4H-CSi, complex of the N interstitial and the O interstitial, 4H polytype, charge +2, spin 1/2, about Cs symmetry, nucleus: C with 1 N at 1.43 Å, 1 O at 1.43 Å and 2 Si at 1.90 Å, 1.43 Å from the atom with the most spin by HSE06 -> isotropic ¹³C hyperfine coupling constant -12.3 MHz, dipolar part of the ¹³C hyperfine interaction, (A∥ − A<sub>iso</sub>)/2 12.3 MHz, spin density integrated over the atom's Voronoi cell 0.093 electrons, N<sub>p</sub>↑ − N<sub>p</sub>↓ in the atom's PAW sphere 0.049 electrons